Computed values

Task: estimate the LC-ωPBE-D3(BJ)/SMD//B3LYP-D4 result for the aqueous cleavage of the Si-O bond of Si(OH)3-OCH3 (a cluster model of deposited SiO2) by HF2⁻ (3 extra explicit H2O, [etchant] = 1 M, associative pathway) (remark: this method missed its lab check).
Answer: Gibbs free energy change from the separated reactants to the product complex at 25 °C 3.7 kJ/mol

Q: What does ωB97X-D3(BJ) give for gaseous GeHI2⁻ (singlet, anion of: diiodogermyl radical)?
A: The ω_1 (harmonic, 6 modes in ascending order) is 60 cm⁻¹, the ω_2 (harmonic, 6 modes in ascending order) is 194 cm⁻¹, the ω_3 (harmonic, 6 modes in ascending order) is 203 cm⁻¹, the ω_4 (harmonic, 6 modes in ascending order) is 618 cm⁻¹, the ω_5 (harmonic, 6 modes in ascending order) is 655 cm⁻¹ and the ω_6 (harmonic, 6 modes in ascending order) is 1888 cm⁻¹.